First-principles data

r²SCAN + T-matrix and Boltzmann transport gives interstitial Mn in C (Fd-3m) (charge +1, no free-carrier scattering, 1e20 defects/cm³, 300 K, relaxation-time approximation) (remark: this method missed its lab check on dopants that give free carriers; rough, as a distortion around the defect is nearly unstable) a frequency below which phonons carry 50% of the heat of 3.7 THz and a phonon MFP at 50% thermal conductivity accumulation of 730 nm.
r²SCAN+rVV10 predicts that the etch step (*O)2SiF2 + H2O(g) → (*O)SiF2(OH) + *OH (H2O breaking the Si-O back bond; once the site has reacted with 1 HF) on low-cristobalite SiO<sub>2</sub>(101) surface with 4.9 F per 100 Å² (1.63 nm² supercell) (remark: charges from the smooth valence density) has a Bader charge Q<sub>B</sub> (reacting Si, TS) of 3.27 e and a Bader charge Q<sub>B</sub> (reacting H, TS) of 0.67 e.
r²SCAN-D4/SMD//B3LYP-D4 predicts that the aqueous cleavage of the Si-O bond of Si(CH2NH2)(OH)2-OSiH3 (a cluster model of a low-k film or a silane's monolayer) by water (helped by H3PO4) (3 additional explicit water molecules, 1 M etchant, associative mechanism) (remark: this method missed its lab check) has a ΔG of the reactant complex vs. separated reactants (25 °C) of -55.6 kJ/mol, a first transition-state free energy referenced to the reactants at infinite separation (silicon–oxygen bond formation, 25 °C) of -14.8 kJ/mol, a ΔG of the first intermediate (adduct) vs. separated reactants at 25 °C of -17.8 kJ/mol, a G(TS2) − G(separated reactants) for H transfer at 25 °C of -10.3 kJ/mol, a relative Gibbs energy of the adduct INT2 (25 °C, separated reactants as zero) of -11.2 kJ/mol and a ΔG(isolated reactants → TS3) at 25 °C with Si-O bond breaking and H transfer in TS3 of -6.1 kJ/mol.
DFT (PBEsol) predicts that the band of the antisymmetric N-H stretch of weakly hydrogen-bonded NH2 bonded to Si (2 modes per cell) at the reacting site before the step N-H* + SiMe3Cl → N-SiMe3* + HCl on β-Si<sub>3</sub>N<sub>4</sub>(0001) with NH<sub>2</sub> and NH coverages of 6.0 and 6.0 nm⁻² (1.5 nm² supercell) (remark: not checked against measurements) has an out-of-plane IR intensity per cell of 15 km/mol.
r²SCAN + T-matrix and Boltzmann transport predicts that the point defect Nb<sub>Ge</sub> in zinc-blende GeSi (ordered structure, charge state -1, 2 unpaired electrons, free-carrier scattering neglected, defect concentration 1 × 10²⁰ cm⁻³) (remark: this method missed its lab check on dopants that give free carriers; leaves out scattering by the defect's spin or reorientation; the real, disordered material conducts heat much less well) has an average phonon-defect scattering rate at 0.5 THz due to force-constant changes only of 0.034 ns⁻¹, an average phonon-defect scattering rate at 1 THz due to force-constant changes only of 0.57 ns⁻¹, an average phonon-defect scattering rate at 1.5 THz due to force-constant changes only of 3.4 ns⁻¹, an average phonon-defect scattering rate at 2 THz due to force-constant changes only of 17 ns⁻¹, an average phonon-defect scattering rate at 3 THz due to force-constant changes only of 130 ns⁻¹ and an average phonon-defect scattering rate at 4 THz due to force-constant changes only of 67 ns⁻¹.
HSE06 on r²SCAN+rVV10 geometries gives tetragonal (P42/nmc) ZrO<sub>2</sub> doped with 12.5 cation% Ge clustered on neighboring cation sites (fully relaxed Zr<sub>28</sub>Ge<sub>4</sub>O<sub>64</sub> supercell) (remark: not checked against measurements) a HOMO energy relative to the polar Pca2_1 phase, anion-aligned of -0.14 eV and a CBM relative to the polar Pca21 phase's CBM, anion-aligned of -0.13 eV.
r2SCAN meta-GGA gives Sr on Hf's site in monoclinic HfO2 (P21/c) (net spin 0 μB at charge 0 and 1 μB at charge -1, in a metastable form at charge -1) (remark: one charge is never the lowest (negative U); this method missed its lab check) a (0/-) level relative to the valence band maximum of 0.56 eV and a (0/-) level's depth below the conduction band minimum of 4.03 eV.
rev-vdW-DF2 predicts that surface-bound CH<sub>3</sub>CH<sub>2</sub>CH<sub>2</sub>N(CH<sub>3</sub>)CH<sub>3</sub> on aluminum-terminated θ-CuAl<sub>2</sub>(001) has a d(N_ads–Al_surf), shortest of 2.24 Å, a longest C-C bond length in the adsorbate of 1.53 Å and a maximum C-N bond length within the adsorbate of 1.50 Å.
binary-encounter-Bethe (BEB) theory on Hartree-Fock orbitals with an ωB97M-V threshold predicts that gaseous Co(CO)(NO)(N2) (name: carbonyl(dinitrogen)(nitrosyl)cobalt) (remark: not checked against measurements; its ionization threshold is unsure; Hartree-Fock's electronic state may differ from DFT's; spin-contaminated) has an electron-impact total ionization cross section (TICS) at 8 eV of 0.0503 Å², an electron-impact total ionization cross section (TICS) at 10 eV of 0.247 Å², an electron-impact total ionization cross section (TICS) at 12 eV of 0.548 Å², an electron-impact total ionization cross section (TICS) at 15 eV of 1.07 Å², an electron-impact total ionization cross section (TICS) at 20 eV of 2.37 Å² and an electron-impact total ionization cross section (TICS) at 30 eV of 5.37 Å².
optB88-vdW on rev-vdW-DF2 geometries predicts that an ordered monolayer of the carboxylic acid C13H26O2 (R-COOH → RCOO* + ½ H2, R = dodecyl) on bare Co(0001) (4.76 molecules per nm², 1 per cell) (remark: not checked against measurements; uncertain by about 0.2 μB) has a change in spin moment of the ferromagnetic slab upon adsorption of -0.1 μB per molecule.
HSE06 on r²SCAN geometries predicts that an O atom (bonded to 2 In and 1 Zn; 3.44 Å from the defect) at an O vacancy (charge +2; the missing O was bonded to 3 In; nearest metals In at 2.3 Å, In at 2.5 Å, In at 2.7 Å, In at 3.2 Å and Ga at 3.5 Å) in amorphous InGaZnO<sub>4</sub> quenched at 270 K/ps (remark: such values missed their lab check; a learned potential made the glass) has a ¹⁷O quadrupole coupling constant (C_Q) of 5.03 MHz.
B3LYP-D4/C-PCM gives the intermediate in the aqueous cleavage of the Si-O bond of Si(OH)3-OSiF3 (a cluster model of SiO2) by HF with H3O⁺ (3 further explicit waters, etchant at 1 mol/L, its parts already together, associative path; at this point: adduct) a r(Si–O_leaving) of 1.746 Å, a Si-F bond length (entering group) of 1.714 Å and a new bond–leaving group bond angle of 177 °.
r²SCAN-D4//ωB97X-D3(BJ) gives gaseous IrClBr (name: bromochloroiridium) (remark: not checked against measurements; a ground state's spin is unsure) an adiabatic ionization energy (AIE) of 9.54 eV.
DD-RSH-CAM gives Ga on Mg's site in MgO (Fm-3m) (remark: a lower state may be missing; a further charge may be stable; this method missed its lab check) a highest thermodynamically stable charge state of 1 e and a minimum stable charge state of -1 e.
ωB97M-V//PBE0-D3(BJ) predicts that the gas-phase reaction Y(iPr-fmd)3 → Y(iPr-fmd)2 + iPr-fmd (iPr-fmd: N,N'-diisopropylformamidinato) (remark: not checked against measurements; the functionals disagree widely) has a BDE at 298 K of 523.1 kJ/mol, a reaction free energy at 298 K and 1 bar of 448 kJ/mol, a reaction free energy at 500 K and 1 bar of 394 kJ/mol and a reaction free energy at 700 K and 1 bar of 340 kJ/mol.
optB88-vdW//rev-vdW-DF2 predicts that the reaction Ti(N(CH3)2)3(Cp)* + H* → Ti(N(CH3)2)3* + CpH* on Al-terminated Al3Ti(110) (remark: this method puts whole depositions too far uphill) has a reaction energy with each species adsorbed separately of -0.71 eV.